BaGeTeO6 (P-6c2), interstitial Te; r²SCAN with HSE06 band edges; N_unpaired (q = +4) 0.00; N_unpaired (q = +3) 1; N_unpaired (q = +2) 0.00; N_unpaired (q = +1) 1; N_unpaired (q = 0) 0.00
Mg₂VN₃ (Cmc2₁, #36), sulfur substituting for nitrogen (S_N), site 8b at 0.15 0.18 0.58; r²SCAN with HSE06 band edges (remark: further charges may be stable); N_unpaired (q = +1) 0.00; N_unpaired (q = 0) 1